Computed values

LDA gives InNiGe (#216) an electronic DOS in a window of about ±0.4 eV centered on the Fermi energy of 0.379 states/eV per atom.
EAM (force field) predicts that the FePt4Ni3 (100) surface (#139) (7.6-Å-thick slab) has an E_surf of 2.53 J m-2.
vdW-DF-C09 predicts that Rb substituting for Ba (12-fold site) in Ba2CaAu (R3m) (12.5% Rb) has an electronic DOS in a window of about ±0.4 eV centered on the Fermi energy of 0.843 states/eV per atom.
PET-OMat-S (machine-learned potential) gives CoPtCu3 (Cm) an atomic volume of 12.7 Å3/atom.
r2SCAN predicts that the Ni2CuAl3 (110) surface (#123) (4.1-Å-thick slab) has a work function of 4.82 eV.
r²SCAN+D3(BJ) gives an indium atom occupying a zinc lattice site (In_Zn) in Ti2PdZn (#216) (1 in every 8 substituted) an electronic DOS in a window of about ±0.4 eV centered on the Fermi energy of 0.705 states/eV per atom, a spin polarisation of the electronic states near the Fermi level of 56.99 %, a M_tot per cell of 19.54 μB and a largest local spin magnetic moment μ_spin of 1.261 μB.
HSE06 gives the MgAc2O4 (100) surface (#139) (3.9-Å-thick slab) a mean nearest-neighbour distance of 2.212 angstrom, a film thickness t from the outermost nuclear positions of 2.632 angstrom and a shortest interatomic contact of 1.972 angstrom.
PBEsol gives K4CdBi2 (R-3m) a m_e* of 0.17 m_0.
PET-OMat-S (machine-learned potential) predicts that RhPt8 (I4/mmm) has an atomic volume of 15.5 Å3/atom.
MACE-MPA-0 (machine-learned potential) gives a rhenium atom occupying a manganese lattice site (Re_Mn) in Hf2CrMn3 (#166) (1 in every 12 substituted) an energy of substitution of -0.09 eV.
PBEsol predicts that a (110)-oriented film of RhPt2Ni2Al5 (thickness ≈ 8 Å, indices referred to the ordered cell, Co substituted for the outermost Pt) has a work function of 4.82 eV.
r²SCAN+D3(BJ) gives P4SeS5 (P1) (remark: doubtful) a harmonic mean of the directional hole effective masses of 3.030 m_0.
r²SCAN+rVV10 gives the (110) surface of Cs2WBr6 (Fm-3m) (11.2 Å film) a calculated bandgap of 0.00 eV.
r²SCAN+rVV10 gives neutral interstitial hydrogen (H_i) in LiYB4H16 (#111) (44-atom supercell, referenced to the pure elements) (remark: doubtful: it includes the strain energy of another functional's geometry) a ΔE_f of 2.33 eV.
PBEsol gives a (110)-oriented film of RaTe (~13 Å thick) a lattice parameter a of 5.051 angstrom, a lattice parameter b of 7.144 angstrom, a mean nearest-neighbour distance of 3.488 angstrom and a vertical distance between the top and bottom atoms of 10.03 angstrom.
PBEsol+D3(BJ) predicts that Li9SbAs2 (Immm) has a calculated bandgap of 0.99 eV.
r2SCAN gives a neutral vacancy on the zinc sublattice (V_Zn) in Ti3ZnO (#63) (30-atom host supercell) an electronic DOS in a window of about ±0.4 eV centered on the Fermi energy of 0.717 states/eV per atom.
vdW-DF-cx gives a neutral magnesium-on-gallium antisite defect (Mg_Ga) in MgGaAlO4 (#8) (28-atom host supercell) a calculated widest band gap in the vicinity of the Fermi level of 3.814 eV and a calculated E_gap (HOMO-LUMO) of 0.000 eV.
HISS predicts that CrGe2F6 (#2) has a calculated bandgap of 4.36 eV.
r²SCAN+rVV10 gives BaAl2Ti2O8 (#147) a calculated widest band gap in the vicinity of the Fermi level of 5.284 eV and a calculated E_gap (HOMO-LUMO) of 5.284 eV.
SevenNet-l3i5 (machine-learned potential) predicts that the Sr2PdGe2 (010) surface (#12) (6.6-Å-thick slab) has an E_surf of 0.66 J m-2.
PBEsol+D3 predicts that the (11-20) surface of Al2B2P3As (P3m1) (8.8 Å film) has an E_vac − E_VBM of 4.96 eV.
HSE12s predicts that Sc5S2 (#15) has a calculated bandgap of 0.00 eV.
r2SCAN gives a neutral vacancy on the lanthanum sublattice (V_La) in MgLaSn (#139) (30-atom host supercell) an avg. 1NN radial relaxation around the defect (+ outward, − inward) of -0.009 angstrom and a greatest distance moved by any host atom of 0.122 angstrom.